Simulation summary

1. single Mo atom on free-standing monolayer 1H-WS₂ with a single W vacancy: RPBE on r2SCAN+rVV10 geometries (remark: the same calculation in r2SCAN+rVV10 missed its lab check) depth of the deepest binding site below the free-atom energy (positive if bound) 12.24 eV, energy of the lowest-energy site referenced to the adatom on the pristine sheet -11.93 eV
2. Al (Fm3̄m, #225), Ti_Al–Ti_Al defect pair, 108-site supercell, pair separation 2.86 Å, lattice-site separation 2.82 Å, 4 common host neighbors: r²SCAN (remark: this method missed its lab check on indium's pairs in Cu and Ag) binding energy of the complex (positive if association is favoured) -0.167 eV
3. single Rh atom on freestanding 1T-SnS₂ monolayer with two S vacancies at nearest sites on opposite faces: HSE06+rVV10 on r2SCAN+rVV10 geometries (remark: the same calculation in r2SCAN+rVV10 missed its lab check) depth of the deepest binding site below the free-atom energy (positive if bound) 5.79 eV, ETS − E_free atom for penetration through the sheet -3.51 eV, energy of the lowest-energy site referenced to the adatom on the pristine sheet -1.60 eV, ETS for penetration vs. adatom on the pristine sheet 0.68 eV
4. one Ag atom on free-standing monolayer 1H-TaS2 with two S vacancies, one in each face and as close as they can be: r2SCAN+rVV10 on rev-vdW-DF2 geometries (remark: this method missed its lab check; noisy, as this method makes the sheet falsely magnetic) depth of the deepest binding site below the free-atom energy (positive if bound) 3.26 eV, ETS − E_free atom for penetration through the sheet -1.51 eV, energy of the lowest-energy site referenced to the adatom on the pristine sheet -1.19 eV, ETS for penetration vs. adatom on the pristine sheet 0.56 eV
5. Cu (Fm3̄m, #225), interstitial B paired with interstitial N, pair at 4.35 Å in a cell of 108 lattice sites, no bridging host atoms, 6 Cu in the first shell of B, 6 in that of N: PBEsol on rescaled r2SCAN geometries (remark: not checked against measurements; the lone B has another site of nearly the same energy; may not be converged with the k-mesh) binding energy of the complex (positive if association is favoured) 0.038 eV
6. single Hf adatom on a free-standing pristine 1T-ZrS₂ monolayer: HSE06+rVV10 on r2SCAN+rVV10 geometries (remark: the same calculation in r2SCAN+rVV10 missed its lab check; may not be converged) depth of the deepest binding site below the free-atom energy (positive if bound) 5.39 eV, ETS − E_free atom for penetration through the sheet -3.18 eV
7. one Cl atom on free-standing pristine monolayer h-BN: RPBE-D3(0) on r2SCAN+rVV10 geometries (remark: barely checked against measurements) E(host) + E(free atom) − E(host + atom) at the lowest-energy site 0.62 eV, energy relative to ½ Cl2 (at its deepest site) 0.68 eV
8. single Pd atom on freestanding monolayer 1H-MoSe₂ with an O_Se substitutional defect in the upper face: r2SCAN+rVV10 (remark: this method missed its lab check) depth of the deepest binding site below the free-atom energy (positive if bound) 2.50 eV, ETS − E_free atom for penetration through the sheet 0.79 eV, energy of the Pd atom at its global minimum site, bulk Pd as reference 1.94 eV, ΔETS for passing through the sheet (ref. bulk Pd) 5.23 eV, energy of the lowest-energy site referenced to the adatom on the pristine sheet -0.01 eV, ETS for penetration vs. adatom on the pristine sheet 3.28 eV
9. single Al atom on freestanding 1T-PtS₂ monolayer with two S vacancies at nearest sites on opposite faces: r2SCAN+rVV10 (remark: this method missed its lab check; the empty opening is metastable; a lower state that displaces an atom of the sheet isn't counted) depth of the deepest binding site below the free-atom energy (positive if bound) 5.36 eV, energy of the Al atom at its global minimum site, bulk Al as reference -1.63 eV, energy of the lowest-energy site referenced to the adatom on the pristine sheet -3.52 eV
10. single Ga adatom on a free-standing pristine 1T-TiS₂ monolayer: HSE06+rVV10 on r2SCAN+rVV10 geometries (remark: the same calculation in r2SCAN+rVV10 missed its lab check) depth of the deepest binding site below the free-atom energy (positive if bound) 2.81 eV, ETS − E_free atom for penetration through the sheet 0.39 eV
11. Sr adatom on a free-standing graphene sheet with a C monovacancy edged by 3 N dopants, one on each rim site: rev-vdW-DF2 on r2SCAN+rVV10 geometries (remark: the same calculation in r2SCAN+rVV10 missed its lab check) depth of the deepest binding site below the free-atom energy (positive if bound) 4.44 eV, ETS − E_free atom for penetration through the sheet 2.18 eV, energy of the lowest-energy site referenced to the adatom on the pristine sheet -3.51 eV, ETS for penetration vs. adatom on the pristine sheet 3.12 eV
12. single Sc atom on freestanding pristine monolayer 1H-WSe₂: r2SCAN+rVV10 (remark: this method missed its lab check) depth of the deepest binding site below the free-atom energy (positive if bound) 1.58 eV, ETS − E_free atom for penetration through the sheet 0.00 eV, energy of the Sc atom at its global minimum site, bulk Sc as reference 2.62 eV, ΔETS for passing through the sheet (ref. bulk Sc) 4.19 eV
13. lone Mn atom on a free-standing graphene membrane with a 21.8° tilt grain boundary consisting of pentagons and heptagons: RPBE on r2SCAN+rVV10 geometries (remark: the same calculation in r2SCAN+rVV10 missed its lab check) depth of the deepest binding site below the free-atom energy (positive if bound) 0.30 eV, ETS − E_free atom for penetration through the sheet 4.09 eV, energy of the lowest-energy site referenced to the adatom on the pristine sheet -0.54 eV, ETS for penetration vs. adatom on the pristine sheet 3.85 eV
14. one Zr atom on free-standing pristine monolayer h-BN: HSE06+rVV10 on r2SCAN+rVV10 geometries (remark: the same calculation in r2SCAN+rVV10 missed its lab check) depth of the deepest binding site below the free-atom energy (positive if bound) 1.11 eV, ETS − E_free atom for penetration through the sheet 4.49 eV
15. one Ni atom on free-standing monolayer h-BN with a 21.8° tilt boundary of pentagons and heptagons, with N-N bonds: rev-vdW-DF2 on r2SCAN+rVV10 geometries (remark: the same calculation in r2SCAN+rVV10 missed its lab check) depth of the deepest binding site below the free-atom energy (positive if bound) 2.27 eV, ETS − E_free atom for penetration through the sheet -0.37 eV, energy of the lowest-energy site referenced to the adatom on the pristine sheet -1.16 eV, ETS for penetration vs. adatom on the pristine sheet 0.74 eV
16. Cr adatom on a free-standing 1H-WSe₂ monolayer containing a single top-layer Se vacancy: RPBE on r2SCAN+rVV10 geometries (remark: the same calculation in r2SCAN+rVV10 missed its lab check) depth of the deepest binding site below the free-atom energy (positive if bound) 2.11 eV, ETS − E_free atom for penetration through the sheet 0.72 eV, energy of the lowest-energy site referenced to the adatom on the pristine sheet -1.70 eV, ETS for penetration vs. adatom on the pristine sheet 1.12 eV
17. CuAl2 (I4/mcm), N-O pair (interstitial N and interstitial O), θ phase structure, 96-site supercell, 4.93 Å apart, sharing no host neighbours, N beside 4 Al, O beside 4 Al: PBEsol on rescaled r2SCAN geometries (remark: not checked against measurements) binding energy of the complex (positive if association is favoured) -0.016 eV
18. one Pb atom on free-standing monolayer 1H-TaS2 with one S vacancy in the upper face: r2SCAN+rVV10 on rev-vdW-DF2 geometries (remark: this method missed its lab check; noisy, as this method makes the sheet falsely magnetic) depth of the deepest binding site below the free-atom energy (positive if bound) 3.34 eV, ETS − E_free atom for penetration through the sheet 2.71 eV, energy of the lowest-energy site referenced to the adatom on the pristine sheet 0.06 eV, ETS for penetration vs. adatom on the pristine sheet 6.12 eV
19. single Na atom on freestanding 1T-PtS₂ monolayer with two S vacancies at nearest sites on opposite faces: rev-vdW-DF2 on r2SCAN+rVV10 geometries (remark: the same calculation in r2SCAN+rVV10 missed its lab check; the empty opening is metastable) depth of the deepest binding site below the free-atom energy (positive if bound) 2.56 eV, ETS − E_free atom for penetration through the sheet -0.06 eV, energy of the lowest-energy site referenced to the adatom on the pristine sheet -0.87 eV, ETS for penetration vs. adatom on the pristine sheet 1.63 eV
20. one Pt atom on free-standing monolayer 1T-HfS2 with one S vacancy in the upper face: rev-vdW-DF2 on r2SCAN+rVV10 geometries (remark: the same calculation in r2SCAN+rVV10 missed its lab check) depth of the deepest binding site below the free-atom energy (positive if bound) 7.20 eV, ETS − E_free atom for penetration through the sheet -4.31 eV, energy of the lowest-energy site referenced to the adatom on the pristine sheet -2.59 eV, ETS for penetration vs. adatom on the pristine sheet 0.30 eV
21. single Ti atom on freestanding 1T-PtSe₂ monolayer with two Se vacancies at nearest sites on opposite faces: RPBE on r2SCAN+rVV10 geometries (remark: the same calculation in r2SCAN+rVV10 missed its lab check; a lower state that displaces an atom of the sheet isn't counted) depth of the deepest binding site below the free-atom energy (positive if bound) 5.71 eV
22. single In atom on freestanding pristine monolayer 1H-MoSe₂: HSE06+rVV10 on r2SCAN+rVV10 geometries (remark: the same calculation in r2SCAN+rVV10 missed its lab check) depth of the deepest binding site below the free-atom energy (positive if bound) 1.32 eV, ETS − E_free atom for penetration through the sheet 3.15 eV
23. single Au adatom on a free-standing pristine 1T-ZrS₂ monolayer: r2SCAN+rVV10 (remark: this method missed its lab check; may not be converged) depth of the deepest binding site below the free-atom energy (positive if bound) 1.63 eV, ETS − E_free atom for penetration through the sheet 0.55 eV, energy of the Au atom at its global minimum site, bulk Au as reference 2.18 eV, ΔETS for passing through the sheet (ref. bulk Au) 4.36 eV
24. one Co atom on free-standing graphene with a Stone-Wales defect: RPBE on r2SCAN+rVV10 geometries (remark: the same calculation in r2SCAN+rVV10 missed its lab check) depth of the deepest binding site below the free-atom energy (positive if bound) 0.93 eV, ETS − E_free atom for penetration through the sheet 1.62 eV, energy of the lowest-energy site referenced to the adatom on the pristine sheet -0.80 eV, ETS for penetration vs. adatom on the pristine sheet 1.76 eV